First-principles data

Crystal	Symmetry	System	Theory	Remark	Maximum stable charge state [e]
monoclinic HfO2	P21/c	Se on O's site, on the 4e site with 3 Hf + 1 O neighbours at a mean 2.19 Å	r2SCAN with HSE06 band edges	a further charge may be stable	6